{"formula": "KIBr2", "sg": "P4/mmm, #123", "xc": "r2SCAN+rVV10", "formation energy from the elements [eV/atom]": -0.99}
{"formula": "clinopyroxene CaZnGe2O6", "xc": "a calculation of effective masses (r2SCAN on HSE06's structure, without spin-orbit coupling)", "abs(E_v↑ − E_v↓) [eV]": 0.00}
{"formula": "PtGaO2", "sg": "R-3m, #166", "xc": "r2SCAN+rVV10, for the best-conducting or the mean polarisation", "energy of the lowest-lying plasmon mode for the most conducting or the mean polarization [eV]": 4.83}
{"formula": "KHf3N4", "sg": "R-3m, #166", "xc": "GGA-PBEsol", "bulk resistivity at room temperature [micro-ohm cm]": 126.5}
{"formula": "KS2Cl7", "sg": "P-1, #2", "xc": "LDA", "inverse absorption coefficient α⁻¹ at 30.4 nm from time-dependent density functional theory [nm]": 179.6, "inverse absorption coefficient α⁻¹ at 58.4 nm from time-dependent density functional theory [nm]": 11.2, "reflectivity at 30.4 nm (TDDFT) [%]": 0.36, "reflectivity at 58.4 nm (TDDFT) [%]": 7.1, "ratio of the absorption depth at 30.4 nm to that at 58.4 nm": 16.1}
{"formula": "KNaAl2S4", "sg": "I-4, #82", "xc": "r2SCAN+rVV10", "atomic volume [Å³/atom]": 23.2}
{"formula": "K2Lu2HfO6", "sg": "C2/m", "xc": "r2SCAN+rVV10", "ρ [g/cm³]": 6.65, "energy relative to competing phases [meV/atom]": 37, "E_coh per atom [eV/atom]": 6.44}
{"formula": "La2CoGaO6", "sg": "R-3", "case": "no spin", "xc": "r2SCAN+U", "shear modulus [GPa]": 71.5, "tensile modulus [GPa]": 191}
{"formula": "Th2Ag", "sg": "I4/mmm, #139", "xc": "r²SCAN", "formation energy from the elements [eV/atom]": 0.00}
{"formula": "ordered TlI0.5Br0.5", "sg": "Fm-3m, #225", "xc": "r2SCAN, of the electrons alone", "Δn": 0.000, "real part of the refractive index": 2.469, "measured": "TlI0.5Br0.5 (phase not stated): refractive index 2.567 (at 589 nm)"}
{"formula": "Cs2VOCl5", "sg": "I4mm, #107", "xc": "r²SCAN", "ρ [g/cm³]": 3.20, "energy relative to competing phases [meV/atom]": -20, "E_coh per atom [eV/atom]": 3.68}
{"formula": "Nb2BN", "sg": "Cmcm, #63", "xc": "r²SCAN", "net spin moment [μB per atom]": 0.00}
{"formula": "Sr6PtAs", "sg": "R-3", "xc": "r²SCAN", "atomic volume [Å³/atom]": 44.6}
{"formula": "Zr2BTe", "sg": "P63/mmc, #194", "xc": "GGA-PBEsol", "e-ph-limited resistivity at 300 K, minimised over current direction [micro-ohm cm]": 33.12, "ratio of the resistivity along the least conductive direction to that along the most conductive": 1.05, "electron-phonon resistivity at 77 K in the Ziman approximation [micro-ohm cm]": 4.01, "phonon-limited TCR at 300 K [% per K]": 0.41, "τ_Drude(300 K) [fs]": 9.0, "DFT-PBEsol intraband plasma frequency [eV]": 4.00}
{"formula": "Cu2InGaO4", "sg": "R-3m", "xc": "r²SCAN", "frequency of the highest optical mode at q = 0 neglecting LO–TO splitting [1/cm]": 739, "position of the strongest Raman peak [1/cm]": 693, "scattering efficiency S of the strongest band at Raman shifts above 50 cm⁻¹ [10⁻⁹ per cm and steradian]": 33.7, "total Raman dS/dΩ (non-LO modes with ω > 50 cm⁻¹) [10⁻⁹ per cm and steradian]": 81.6, "area fraction of the most intense Raman band among all bands above 50 cm⁻¹ (excluding longitudinal modes) [%]": 41}
{"formula": "defect chalcopyrite zinc indium telluride", "xc": "GGA-PBEsol", "ρ [g/cm³]": 5.84, "measured": "density 5.83 g/cm³ (defect chalcopyrite)"}
{"formula": "Li2ZnF4", "sg": "C2/m, #12", "xc": "HSE06", "computed energy gap [eV]": 7.55}
{"formula": "Ra2IrH4", "sg": "P42/mnm", "xc": "r²SCAN", "ρ [g/cm³]": 7.68, "energy relative to competing phases [meV/atom]": 38, "E_coh per atom [eV/atom]": 3.31, "D(E_F) [per eV per atom]": 0.16}
{"formula": "LiAgNb2O6", "sg": "R3, #146", "xc": "r2SCAN+rVV10", "ρ [g/cm³]": 5.73, "energy relative to competing phases [meV/atom]": 26, "E_coh per atom [eV/atom]": 5.99}
{"formula": "Tl3PO4", "sg": "P-3", "xc": "r2SCAN+rVV10", "net spin moment [μB per atom]": 0.00}
{"formula": "ZrCuSiAs-type LaZnAsO", "sg": "P4/nmm, #129", "xc": "r²SCAN", "ρ [g/cm³]": 6.43, "energy relative to competing phases [meV/atom]": -132, "E_coh per atom [eV/atom]": 4.86}
{"formula": "La2AcIn", "sg": "P4/mmm", "xc": "r2SCAN+rVV10", "computed energy gap [eV]": 0.00}
{"formula": "high-pressure Ama2 lithium borohydride", "xc": "r²SCAN", "computed energy gap [eV]": 5.95}
{"formula": "ordered Sn0.5Ge0.5F2", "sg": "P21, #4", "xc": "optB86b-vdW", "ρ [g/cm³]": 4.51, "energy relative to competing phases [meV/atom]": 5}
{"formula": "Hg2AlPSe2", "sg": "Cc", "xc": "HSE06", "computed energy gap [eV]": 1.13}
{"formula": "HfTaH3", "sg": "P4/nmm, #129", "case": "element: H", "xc": "PET-OMat, harmonic (on a structure that the potential relaxed and DFT didn't)", "wavenumber of the lowest-lying q = 0 optical phonon computed with an ML potential (negative for an unstable mode) [1/cm]": 81, "highest zone-centre mode wavenumber from an ML force field neglecting LO/TO splitting [1/cm]": 1360, "minimum phonon frequency over cell-doubling q-points with a machine-learned interatomic potential (negative values denote imaginary frequencies) [1/cm]": 36, "wavenumber of the largest imaginary mode from a machine-learned force field (written as negative, 0 if absent) [1/cm]": 0, "highest phonon wavenumber calculated with a machine-learning force field [1/cm]": 1398, "⟨ω_ph⟩ (ML potential) [1/cm]": 786}
{"formula": "Li2MgGa", "sg": "F-43m", "xc": "GGA-PBEsol", "bulk resistivity at room temperature [micro-ohm cm]": 9.2}
{"formula": "ScCoP", "sg": "Pnma", "xc": "r²SCAN", "net spin moment [μB per atom]": 0.29}
{"formula": "GaSeI", "sg": "P3m1, #156", "xc": "r2SCAN+D4", "atomic volume [Å³/atom]": 30.3}
{"formula": "(H3O)BF4", "sg": "R3, #146", "xc": "the Bethe-Salpeter equation for an X-ray absorption spectrum (on r2SCAN's bands)", "X-ray absorption cross section at the first maximum of the boron K edge from the Bethe–Salpeter equation [Mb]": 17.275}
{"formula": "CsAlH5As3O12", "sg": "Cc, #9", "xc": "r²SCAN", "computed energy gap [eV]": 4.52}
{"formula": "ZrTa3C4", "sg": "P4/mmm, #123", "xc": "GGA-PBE", "formation energy from the elements [eV/atom]": -0.66}